Calculations on Co2IrPd2 in #139 with PBE with spin-orbit coupling in second variation yield an orbital moment of the most magnetic atom in PBE of 0.109 μB.
With PBE with spin-orbit coupling in second variation, we obtain for Heusler Ni2MnGe an orbital moment of the most magnetic atom in PBE of 0.018 μB.
With PBE with spin-orbit coupling in second variation, we obtain for Mn6Be7 in #166 an orbital moment of the most magnetic atom in PBE of 0.014 μB.
Calculations on Ti2Co4SnSi in R-3m with PBE with spin-orbit coupling in second variation yield an orbital moment of the most magnetic atom in PBE of 0.032 μB.